In8Mg (#139), tin dopant on a magnesium site, 1/4 substitution | WC (remark: doubtful: it includes the strain energy of another functional's geometry) | substitution energy: 0.2 eV
Ni2Co2Fe(11-20) surface (#160), t_film = 6.1 Å | r2SCAN meta-GGA | mean distance to the nearest neighbour: 2.356 Å | distance between the film's outermost nuclei: 5.161 Å | shortest distance between two atoms: 2.298 Å
BiLa2O2 (#139), magnesium dopant on a bismuth site, 11.1% Mg doping | rev-vdW-DF2 (remark: doubtful: the k-mesh, or the interpolation on it, may be too coarse) | density of states within about 0.4 eV of the Fermi level: 0.185 states/eV per atom
Zn3HgSe2Te2 (#160), indium dopant on a zinc site (site 2 of 3), 1/12 substitution | r²SCAN+rVV10 (remark: doubtful: it includes the strain energy of another functional's geometry) | substitution energy: 0.9 eV
Pt4Co3Fe2 (#12) | DFT (PBEsol) | lattice constant a: 8.263 Å | lattice constant b: 3.749 Å | lattice constant c: 7.863 Å | β of the conventional cell: 107.5 °
Ti2Ga3 (P4/m), (110) surface, 13.2 Å film | r²SCAN+SOC (remark: doubtful: it includes the strain energy of another functional's geometry) | surface energy: 2.1 J/m2
Ti3ZrC2S2(11-20) surface (#156), t_film = 4.8 Å | r2SCAN meta-GGA | surface energy: 2.3 J/m2
ZrPtGe (Pnma), (001) surface, 15.3 Å film | mBEEF (remark: doubtful: it includes the strain energy of another functional's geometry) | surface energy: 2.2 J/m2
Al2In2AsSb3 (#8), tellurium dopant on an arsenic site (next to 3 Al and 1 In), 1/6 substitution | DFT-LDA (remark: doubtful: it includes the strain energy of another functional's geometry) | substitution energy: 0.3 eV
NiCr2B2 (#71), cobalt dopant on a nickel site, 1/7 substitution | MS-B86bl (remark: doubtful: it includes the strain energy of another functional's geometry) | substitution energy: 0.0 eV
ZrHf3C2 (#166), niobium dopant on a hafnium site, 1/12 substitution | BEEF-vdW | density of states within about 0.4 eV of the Fermi level: 0.562 states/eV per atom
Ga4InBP6 (#156) | DFT-LDA | theoretical gap between filled and empty levels: 0.196 eV